acetic acid-induced Ga–P scission in Ga(OH)2(H2O)-PH2 (a cluster mimicking GaP) in aqueous medium, 3 added explicit waters, c(etchant) = 1 mol/L, via initial addition of the new group to the metal by ωB97M-V/SMD//B3LYP-D4 (remark: this method missed its lab check; includes the metal's uptake of water; the metal may hold too few waters) => free energy of the pre-reaction complex with respect to the isolated reactants at 25 °C -8.1 kJ/mol, Gibbs free energy change at 25 °C from the separated reactants to transition state 1 (Ga-O bond-forming step) 24.2 kJ/mol, free-energy difference at 25 °C (first intermediate, with the bond intact and a non-water entering group attached to the metal, minus separated reactants) -21.8 kJ/mol, G(TS2) − G(separated reactants) for H transfer at 25 °C 51.8 kJ/mol, Gibbs free energy change at 25 °C from the separated reactants to the second intermediate, with the bond intact and a new non-water ligand on the metal center -2.6 kJ/mol, G_rel of the product complex (25 °C, reference: infinitely separated reactants) -21.5 kJ/mol
Si–Si bond cleavage in Si(OH)3-SiH3 (a cluster model of silicon) via acid hydrolysis with aqueous H3O⁺, 3 extra explicit H2O, [etchant] = 1 M, associative pathway by ωB97M-V/SMD//B3LYP-D4 (remark: this method missed its lab check; probably too high, as the hydronium must stay beside the bond) => free energy of the pre-reaction complex with respect to the isolated reactants at 25 °C 29.2 kJ/mol, Gibbs free energy of the first transition state (Si-O bond formation and H transfer) relative to the separated reactants at 25 °C 82.4 kJ/mol, ΔG of the adduct intermediate with respect to the separate reactants at 25 °C 79.4 kJ/mol, G_rel of TS2 (Si–Si scission + 3 H transfers, 25 °C, zero at isolated reactants) 139.3 kJ/mol, G_rel of the product complex (25 °C, reference: infinitely separated reactants) -72.1 kJ/mol
reaction of aqueous HF plus H3O⁺ that breaks the Ti–N bond in a Ti(OH)3-NHTi(OH)3 cluster representing the oxidized surface of titanium nitride, 3 more waters included explicitly, 1 mol dm⁻³ etchant with its components already associated, metal first takes up the new ligand by r²SCAN-D4/SMD//B3LYP-D4 (remark: this method missed its lab check; includes the metal's uptake of water; the metal may hold too few waters; forms with a further bridge, which can be much lower, were left out) => free energy of the pre-reaction complex with respect to the isolated reactants at 25 °C -57.1 kJ/mol, Gibbs free energy change at 25 °C from the separated reactants to transition state 1 (Ti-F bond-forming step) -42.7 kJ/mol, Gibbs free energy of the intermediate (bond intact, new non-water ligand on the metal) relative to the separated reactants at 25 °C -83.5 kJ/mol, ΔG‡(TS2) with respect to the separated reactants for Ti–N bond scission at 25 °C -68.5 kJ/mol, G_rel of the product complex (25 °C, reference: infinitely separated reactants) -148.7 kJ/mol
aqueous cleavage of the Ti-N bond of Ti(NH2)3-NHTi(NH2)3 (a cluster model of a nitrogen-rich nitride of Ti) by HO2⁻ (keeping its O-O bond), direct mechanism with no adduct intermediate, 3 additional explicit waters, etchant concentration 1 mol/L by ωB97M-V/SMD//B3LYP-D4 (remark: this method missed its lab check; includes the metal's uptake of water; the metal may hold too few waters; forms with a further bridge, which can be much lower, were left out) => free energy of the pre-reaction complex with respect to the isolated reactants at 25 °C -278.5 kJ/mol, free-energy barrier from the separated reactants for Ti–O bond formation and Ti–N bond cleavage at 25 °C -249.9 kJ/mol, G_rel of the product complex (25 °C, reference: infinitely separated reactants) -317.9 kJ/mol